Simulation summary

At the r2SCAN+D3 level, C40 VSi2 (P6422) shows a unit-cell edge length a of 4.500 Å and a unit-cell edge length c of 6.293 Å. In experiments on it, a = 4.571 Å (hexagonal).